DFT results

KAuSe2 [P4/mbm]; GW (G0W0@r²SCAN); theoretical Eg (direct) 2.276 eV
Cs2ZnSnTeSe3 [Cm]; TASK; theoretical Eg (direct) 2.708 eV
BaS [Pm-3m], at 1.5 GPa; PBEsol+D3(BJ); theoretical Eg (direct) 1.179 eV; vs experimental value: BaS (NaCl structure, Fm-3m) at ambient pressure: smallest direct gap = 3.94 eV (2 K, at X)
K6OSe2 [P-3m1, No. 164], +3% shear strain between [1-100] and [0001]; DFT-HSE06; theoretical Eg (direct) 2.689 eV; median energy of optical transitions 6.649 eV; energy relative to the unstrained structure 1.043 meV/atom; τ_shear 0.372 GPa
K2ZrI4Br2 [I4/m, No. 87]; DFT-HSE06; theoretical Eg (direct) 3.050 eV
Pb5ZnSe6 [C2/m, No. 12], +1% uniaxial strain along [001]; SCAN+rVV10; theoretical Eg (direct) 0.883 eV
LaScRh2Te2 [P-4m2, No. 115]; DFT-HSE06; theoretical Eg (direct) 1.087 eV
MgAu2F12 [P-4m2, No. 115]; N12-SX; theoretical Eg (direct) 3.770 eV